Q: What does r2SCAN give for Ru3Sn7 (Im-3m)?
A: The cohesive energy is 4.34 eV atom⁻¹.

Q: What does r2SCAN give for corundum-type Mg₄Nb₂O₉?
A: The cohesive energy is 6.02 eV atom⁻¹.

Q: What does diffusion Monte Carlo give for sodium peroxide (P-62m) (r2SCAN-optimized structure)?
A: The cohesive energy is 3.10 eV atom⁻¹.

Q: What does r2SCAN give for ZrTe₃O₈ (Ia-3)?
A: The cohesive energy is 4.69 eV atom⁻¹.

Task: estimate the RPA result for beta-Ti3Au (Pm-3n) (on the r2SCAN structure).
Answer: cohesive energy 4.59 eV atom⁻¹

Task: estimate the r2SCAN result for red bronze KMo₃O₉ (C2/m).
Answer: cohesive energy 5.47 eV atom⁻¹

Q: What does r2SCAN give for Heusler Pd2TiSn (Fm-3m)?
A: The cohesive energy is 4.64 eV atom⁻¹.

Q: What does r²SCAN+rVV10 give for trinickel boride (Pnma)?
A: The cohesive energy is 5.50 eV atom⁻¹.

Q: What does r2SCAN give for Au2HfAl (Fm-3m)?
A: The cohesive energy is 4.72 eV atom⁻¹.

Q: What does r2SCAN give for PtTe (R-3m)?
A: The cohesive energy is 4.36 eV atom⁻¹.

In the lab, MgBr2 (P-3m1) shows a cohesive energy of 214 kcal/mol (298 K).
Q: What does diffusion Monte Carlo give for magnesium bromide (P-3m1) (lattice parameters and atomic positions from r2SCAN+rVV10)?
A: The cohesive energy is 3.20 eV atom⁻¹.

Q: What does r2SCAN give for niobium pentabromide (P-1)?
A: The cohesive energy is 3.20 eV atom⁻¹.

Q: What does r²SCAN+rVV10 give for FeB-type MnB (Pnma)?
A: The cohesive energy is 5.38 eV atom⁻¹.

Q: What does r2SCAN give for L12 ScPt3 (Pm-3m)?
A: The cohesive energy is 6.39 eV atom⁻¹.

Experimentally, CrF2 (P21/c) has a cohesive energy of 4.75 eV per atom (heats of formation).
Q: What does r2SCAN give for chromium(II) fluoride (P2₁/c)?
A: The cohesive energy is 4.43 eV atom⁻¹.

Task: estimate the r2SCAN result for CsVO3 (Pbcm).
Answer: cohesive energy 5.32 eV atom⁻¹

Q: What does r2SCAN give for Ga2Sn2S5 (Pna21)?
A: The cohesive energy is 3.68 eV atom⁻¹.

Q: What does r²SCAN+rVV10 give for α-beryllium hydride?
A: The cohesive energy is 2.95 eV atom⁻¹.

Task: estimate the r2SCAN result for C15 YIr2 (Fd-3m).
Answer: cohesive energy 7.00 eV atom⁻¹

Task: estimate the RPA result for Ti₂Ag (I4/mmm) (r2SCAN-optimized structure).
Answer: cohesive energy 4.04 eV atom⁻¹

Task: estimate the r²SCAN+rVV10 result for LiIn (Fd-3m).
Answer: cohesive energy 2.48 eV atom⁻¹

Experimentally, MgS (Fm-3m) has a cohesive energy of 739 kJ/mol (heats of formation).
Q: What does AFQMC give for rock-salt magnesium sulfide (Fm-3m) (r2SCAN-optimized structure)?
A: The cohesive energy is 4.02 eV atom⁻¹.

Q: What does r²SCAN+rVV10 give for spinel LiTi₂O₄ (Fd-3m)?
A: The cohesive energy is 6.41 eV atom⁻¹.

Q: What does r2SCAN give for Heusler Cu₂NiSn?
A: The cohesive energy is 3.85 eV atom⁻¹.